We ran r2SCAN on a missing gallium atom in the gallium-terminated core of the 30° Shockley partial in cubic gallium(III) phosphide (#216) (Burgers vector 1/6⟨112⟩, line along ⟨110⟩, glide plane (111), core structure: glide set, with its core atoms paired along the line, one defect per 15.4 Å of line) (remark: not checked against measurements; includes the potential of a charged line, which depends on the cell) and found that its core-site defect level (+2/0) above bulk E_v is 0.46 eV and its core-site defect level (0/-1) above bulk E_v is 0.61 eV.

We ran r2SCAN on rhenium replacing silicon at the Shockley partial of 90° character in cubic silicon (#227) (Burgers vector 1/6⟨112⟩, line along ⟨110⟩, glide plane (111), core structure: glide set, with the double-period reconstruction, one defect per 15.4 Å of line) (remark: not checked against measurements) and found that its core-site defect level (0/-1) above bulk E_v is 0.21 eV and its ε(0/-1) − E_VBM in the bulk is 0.21 eV.

We ran r2SCAN on F on C's site at the Si core of the basal 90° Shockley partial in SiC (P63mc) (4H polytype, Burgers vector 1/3⟨1-100⟩, line along ⟨11-20⟩, glide plane (0001), core structure: glide set, with the single-period reconstruction, one defect per 12.3 Å of line) (remark: not checked against measurements) and found that its core-site defect level (+1/0) above bulk E_v is 1.72 eV, its core-site defect level (0/-1) above bulk E_v is 1.81 eV, its ε(+3/+1) − E_VBM in the bulk is 0.74 eV, its ε(+1/0) − E_VBM in the bulk is 2.42 eV and its ε(0/-1) − E_VBM in the bulk is 2.60 eV.

We ran r2SCAN on Sb on Al's site at the Al core of the 30° Shockley partial in AlSb (F-43m) (Burgers vector 1/6⟨112⟩, line along ⟨110⟩, glide plane (111), core structure: glide set, with its core atoms paired along the line, one defect per 17.5 Å of line) (remark: not checked against measurements) and found that its ε(+2/+1) − E_VBM in the bulk is 0.28 eV and its ε(+1/0) − E_VBM in the bulk is 0.71 eV.

When In-site Cu impurity at the Lomer edge dislocation with P core in cubic indium(III) phosphide (#216) (Burgers vector 1/2⟨110⟩, line along ⟨110⟩, glide plane (001), core structure: 5/7 ring, one defect per 16.7 Å of line) is calculated with r2SCAN (remark: not checked against measurements; the crystal between the cell's cores is strongly sheared), the ε(0/-1) − E_VBM in the bulk is 0.20 eV and the ε(-1/-2) − E_VBM in the bulk is 0.51 eV.

We ran r2SCAN on As_Al at the Al core of the 30° Shockley partial dislocation in cubic aluminum arsenide (#216) (Burgers vector 1/6⟨112⟩, line along ⟨110⟩, glide plane (111), core structure: glide set, with its core atoms paired along the line, one defect per 16.1 Å of line) (remark: not checked against measurements) and found that its ε(+2/+1) − E_VBM in the bulk is 0.39 eV and its ε(+1/0) − E_VBM in the bulk is 0.87 eV.

We ran HSE06 on r2SCAN geometries on N-site C at a full basal ⟨a⟩ screw dislocation in hexagonal aluminum nitride (#186) (Burgers vector 1/3⟨11-20⟩, line along ⟨11-20⟩, core structure: shuffle set, in the middle of a six-membered ring, one defect per 12.4 Å of line) (remark: not checked against measurements) and found that its ε(0/-1) − E_VBM in the bulk is 1.66 eV.

When N on As's site at the As core of the 30° Shockley partial in GaAs (F-43m) (Burgers vector 1/6⟨112⟩, line along ⟨110⟩, glide plane (111), core structure: glide set, with its core atoms paired along the line, one defect per 16.0 Å of line) is calculated with r2SCAN (remark: not checked against measurements; includes the potential of a charged line, which depends on the cell), the core-site defect level (0/-2) above bulk E_v is 0.41 eV.

We ran r2SCAN on interstitial H at the full screw dislocation core in cubic boron nitride (#216) (Burgers vector 1/2⟨110⟩, line along ⟨110⟩, lowest core structure found, one defect per 10.2 Å of line) (remark: not checked against measurements) and found that its core-site defect level (+1/0) above bulk E_v is 2.35 eV, its core-site defect level (0/-1) above bulk E_v is 2.83 eV, its ε(+1/0) − E_VBM in the bulk is 3.25 eV and its ε(0/-1) − E_VBM in the bulk is 3.45 eV.

When Cu substituting for Zn at the Se core of a 30° Shockley partial in cubic zinc(II) selenide (#216) (Burgers vector 1/6⟨112⟩, line along ⟨110⟩, glide plane (111), lowest core structure found, one defect per 16.0 Å of line) is calculated with r2SCAN (remark: not checked against measurements; includes the potential of a charged line, which depends on the cell), the core-site defect level (+1/0) above bulk E_v is 0.90 eV and the core-site defect level (0/-1) above bulk E_v is 1.06 eV.

When sodium interstitial at the 90° Shockley partial in cubic carbon (#227) (Burgers vector 1/6⟨112⟩, line along ⟨110⟩, glide plane (111), core structure: glide set, with the double-period reconstruction, one defect per 10.1 Å of line) is calculated with r2SCAN (remark: not checked against measurements), the core-site defect level (+1/0) above bulk E_v is 1.90 eV, the core-site defect level (0/-1) above bulk E_v is 3.00 eV, the core-site defect level (-1/-2) above bulk E_v is 3.77 eV, the ε(+1/0) − E_VBM in the bulk is 3.20 eV and the ε(0/-1) − E_VBM in the bulk is 3.87 eV.

When Ti on Ga's site at the threading mixed (a+c) dislocation in GaN (P63mc) (Burgers vector 1/3⟨11-23⟩, line along [0001], glide plane (1-100), lowest core structure found, one defect per 10.4 Å of line) is calculated with r2SCAN (remark: not checked against measurements), the core-site defect level (+1/-1) above bulk E_v is 1.81 eV.